Task: estimate the PBEsol on HSE06 geometries result for vanadium (V, which isn't a vacancy) on Ti's site in anatase TiO2 [I41/amd] (charge 0, spin 1/2, about Cs symmetry, nucleus: O with 2 Ti at 1.91 to 1.96 Å and 1 V at 2.00 Å, 2.0 Å from the atom with the most spin).
Answer: isotropic ¹⁷O hyperfine coupling a 3.36 MHz, axial ¹⁷O hyperfine coupling b (A∥ = a + 2b) -0.59 MHz, quadrupole coupling eQVzz/h of ¹⁷O -1.71 MHz and net spin on the atom (in its Voronoi cell) 0.001 electrons